{"compound": "Ga₂Rh₂Ge", "space_group": "P-3m1", "system": "(10-10) surface, 3.6 Å film", "method": "AM05", "remark": "doubtful: it includes the strain energy of another functional's geometry", "surface energy [J/m2]": 1.7}
{"compound": "SnAuPd₄", "space_group": "C2/m", "system": "(110) surface, 14.2 Å film", "method": "HSE06", "remark": "doubtful: it includes the strain energy of another functional's geometry", "surface energy [J/m2]": 1.4}
{"compound": "Pd₂PtMg₃", "space_group": "P4/mmm", "system": "(110) surface, 12.7 Å film", "method": "r2SCAN+SOC", "surface energy [J/m2]": 1.4}
{"compound": "Sn₂Pb₂MgSe₅", "space_group": "Imm2", "system": "(010) surface, 12.0 Å film", "method": "PET-OMat-S (machine-learned potential)", "surface energy [J/m2]": 0.1}
{"compound": "AlIrLa", "space_group": "P-62m", "system": "(10-10) surface, 12.2 Å film", "method": "r²SCAN", "surface energy [J/m2]": 1.1}
{"compound": "HgZnS2", "space_group": "Pmn21", "system": "(010) surface, 8.0 Å film", "method": "r²SCAN", "surface energy [J/m2]": 0.3}
{"compound": "Ga₃InN₂Sb₂", "space_group": "Cm", "system": "(010) surface, 5.7 Å film", "method": "PBEsol", "surface energy [J/m2]": 0.5}
{"compound": "BaPdZn2", "space_group": "Cmcm", "system": "(001) surface, 7.6 Å film", "method": "PBEsol", "surface energy [J/m2]": 0.8}